DFT results

Al2Tl2SSe3 in P3m1
functional: HISS
computed band gap: 0.35 eV